DFT results

Task: estimate the r2SCAN result for K2Be3SiAs4 in No. 21.
Answer: shortest Be–As bond length 2.34 Å, shortest Si–As bond length 2.36 Å and shortest K–As bond length 3.44 Å

Q: What does r2SCAN give for CaPt2Zn4 in No. 136?
A: The shortest Pt–Zn bond length is 2.57 Å and the shortest Ca–Pt bond length is 2.96 Å.

Task: estimate the r2SCAN result for Hf2GeAs in No. 166.
Answer: shortest Hf–Ge bond length 2.69 Å and shortest Hf–As bond length 2.72 Å

Task: estimate the r2SCAN result for Ta2MoGa in No. 123.
Answer: shortest Ta–Mo bond length 2.78 Å and shortest Ta–Ga bond length 2.79 Å